P at a (10-11)[1-210] STGB in hcp Ru, substituting for Ru, 7.6 solute atoms per nm² by DFT-r2SCAN → minimum P-Ru distance 2.42 Å, smallest distance between two P atoms 2.70 Å, net Bader charge of the P solute atom -0.21 e, normal expansion relative to the clean grain boundary -0.30 Å